| Formula | System | Method | Remark | Binding energy to a neighboring Ru vacancy (positive = attractive) [eV] |
|---|---|---|---|---|
| Ru-site Mg in amorphous Ru₇₂B₂₈ | mean over sites | PBEsol on r2SCAN geometries | not checked against measurements; a learned potential made the glass; some hops differ from the host atom's; only 1 site gave a value; sites were chosen for an easy hop of the host's atom | 0.22 |
| Ru-site Sb in amorphous Ru₅₀Zr₅₀ | mean over sites | RPBE on r2SCAN geometries | not checked against measurements; a learned potential made the glass; some hops differ from the host atom's; sites were chosen for an easy hop of the host's atom | 0.17 |